Computed values

According to TASK on r²SCAN geometries, 4H-SiC:Sb (P63mc, [Sb] = 3.0×10²¹ cm⁻³, 6.25% of Si sites) (r2SCAN cell dimensions of the dopant-free crystal, periodic neutral dopants, k site 4-fold coordinated by C, local point group 3m, spin-orbit effects excluded) (remark: not checked against measurements; another form is close in energy, and other methods may prefer it) has a Fermi energy above the conduction band edge for jellium doping of the pure host to the same electron density of 0.613 eV.

At the LAK on r²SCAN geometries level, P-doped Si₃Ge (P-4m2, 0.694% of Si sites substituted, 2.5×10²⁰ cm⁻³) (ordered alloy, periodic array of neutral dopants, site beside 4 Si, at the undoped r2SCAN lattice, site symmetry -42m, no spin-orbit coupling) (remark: not checked against measurements; another form is close in energy, and other methods may prefer it; the sampled k-points may miss some valleys) shows a Fermi energy above the conduction band edge for jellium doping of the pure host to the same electron density of 0.225 eV.

According to DFT (r2SCAN), Si-doped GaN (P63mc, 6.25% of Ga sites substituted, 2.7×10²¹ cm⁻³) (periodic dopants in the neutral charge state, lattice vectors of the r2SCAN-relaxed undoped host, spin-orbit effects omitted) (remark: not checked against measurements; the Fermi level is uncertain) has a penetration of the Fermi level into the conduction band of 1.829 eV.

At the HSE06 on r²SCAN geometries level, F-doped β-Ga₂O₃ (C2/m, 5.56% of O sites substituted, 3.2×10²¹ cm⁻³) (periodic supercell, dopant charge state q = 0, site next to 3 Ga (1 on tetrahedral sites), undoped r2SCAN cell parameters, site point group m, SOC not included) (remark: not checked against measurements; another form is close in energy, and other methods may prefer it) shows a penetration of the Fermi level into the rigid conduction band of the undoped host filled with as many electrons of 1.933 eV and a Fermi-level density of states N(E_F) for the same number of electrons in rigid host bands of 3.4e+21 per eV per cm³.

At the LAK on r²SCAN geometries level, Si (Fd-3m) doped with 0.781 at.% substitutional Sb (3.9×10²⁰ cm⁻³) (periodic dopants in the neutral charge state, lattice vectors of the r2SCAN-relaxed undoped host, spin-orbit effects omitted) (remark: not checked against measurements) shows a penetration of the Fermi level into the rigid conduction band of the undoped host filled with as many electrons of 0.158 eV and a Fermi-level density of states N(E_F) for the same number of electrons in rigid host bands of 4.2e+21 per eV per cm³.

At the TASK on r²SCAN geometries level, GaN (P63mc) with S on 2.78% of the N sites (1.2×10²¹ cm⁻³) (periodic array of neutral dopants, at the undoped r2SCAN lattice, no spin-orbit coupling) (remark: not checked against measurements) shows a penetration of the Fermi level into the conduction band of 1.304 eV.

At the DFT (r2SCAN) level, tin-doped R3m InGaZnO₄ with a dopant concentration of 3.1×10²¹ cm⁻³ (25% of the gallium sites) (periodically doped crystal, Ga and Zn segregated by layer, neutral dopants, cell held at the pristine r2SCAN size and shape, no spin-orbit interaction) (remark: not checked against measurements) shows a Fermi energy above the conduction band edge for jellium doping of the pure host to the same electron density of 1.997 eV.

At the DFT (r2SCAN) level, Si (Fd-3m) doped with 0.463 at.% substitutional As (2.3×10²⁰ cm⁻³) (periodic dopants in the neutral charge state, lattice vectors of the r2SCAN-relaxed undoped host, spin-orbit effects omitted) (remark: not checked against measurements) shows a penetration of the Fermi level into the rigid conduction band of the undoped host filled with as many electrons of 0.120 eV and a Fermi-level density of states N(E_F) for the same number of electrons in rigid host bands of 3.1e+21 per eV per cm³.

According to LAK on r²SCAN geometries, the R3m phase of InGaZnO₄ with hafnium impurities occupying 4% of the gallium lattice sites (4.9×10²⁰ per cm³) (periodically doped crystal, Ga and Zn segregated by layer, neutral dopants, cell held at the pristine r2SCAN size and shape, no spin-orbit interaction) (remark: not checked against measurements) has a Fermi energy above the conduction band edge for jellium doping of the pure host to the same electron density of 0.763 eV.

At the HSE06 on r²SCAN geometries level, H-substituted SnO₂ (P42/mnm, O-site dopant fraction x = 2.08%, N_H = 1.1×10²¹ cm⁻³) (periodic dopants in the neutral charge state, lattice vectors of the r2SCAN-relaxed undoped host, spin-orbit effects omitted) (remark: not checked against measurements; the Fermi level is uncertain) shows a penetration of the Fermi level into the conduction band of 0.985 eV.

According to TASK on r²SCAN geometries, Si (Fd-3m) doped with 0.781 at.% substitutional Te (3.9×10²⁰ cm⁻³) (periodic dopants in the neutral charge state, lattice vectors of the r2SCAN-relaxed undoped host, spin-orbit effects omitted) (remark: not checked against measurements) has a penetration of the Fermi level into the rigid conduction band of the undoped host filled with as many electrons of 0.247 eV and a Fermi-level density of states N(E_F) for the same number of electrons in rigid host bands of 5.8e+21 per eV per cm³.

According to TASK on r²SCAN geometries, 3C-SiC (F-43m) at a substitutional As doping level of 4.5×10²⁰/cm³ (0.926% of C sites) (periodic dopants in the neutral charge state, lattice vectors of the r2SCAN-relaxed undoped host, spin-orbit effects omitted) (remark: not checked against measurements) has a penetration of the Fermi level into the rigid conduction band of the undoped host filled with as many electrons of 0.324 eV and a Fermi-level density of states N(E_F) for the same number of electrons in rigid host bands of 2.2e+21 per eV per cm³.

According to DFT (r2SCAN), Si (Fd-3m) with As on 3.12% of the Si sites (1.5×10²¹ cm⁻³) (periodic array of neutral dopants, at the undoped r2SCAN lattice, no spin-orbit coupling) (remark: not checked against measurements) has a Fermi energy above the conduction band edge for jellium doping of the pure host to the same electron density of 0.350 eV.

At the LAK on r²SCAN geometries level, SnO₂ (space group P42/mnm) with 3.12% of the Sn atoms replaced by Nb (8.6×10²⁰ cm⁻³) (periodic dopants in the neutral charge state, lattice vectors of the r2SCAN-relaxed undoped host, spin-orbit effects omitted) (remark: not checked against measurements; dopant states pin the Fermi level, so the carrier count is an estimate) shows a penetration of the Fermi level into the conduction band of 0.522 eV.

According to LAK on r²SCAN+rVV10 geometries, Re-doped 2H-MoSe₂ (P63/mmc) with 3.12% of Mo sites substituted (5.0×10²⁰ cm⁻³) (layered bulk crystal, periodic neutral dopants, pristine r2SCAN+rVV10 cell, no SOC) (remark: not checked against measurements; the sampled k-points may miss some valleys) has a Fermi energy above the conduction band edge for jellium doping of the pure host to the same electron density of 0.109 eV.

At the LAK on r²SCAN geometries level, SiGe (F-43m) with Sb replacing 3.7% of the Si atoms (8.7×10²⁰ cm⁻³) (ordered alloy, neutral dopants in a periodic supercell, undoped r2SCAN lattice parameters, without SOC) (remark: not checked against measurements) shows a penetration of the Fermi level into the rigid conduction band of the undoped host filled with as many electrons of 0.252 eV and a Fermi-level density of states N(E_F) for the same number of electrons in rigid host bands of 5.5e+21 per eV per cm³.